Simulation summary

DFT-LDA gives CoNi2Si6 in Immm a formation energy per atom of -0.55 eV/atom.
GGA-PBEsol gives C2Ge2Si3Zr in P3m1 a formation energy per atom of 0.02 eV/atom.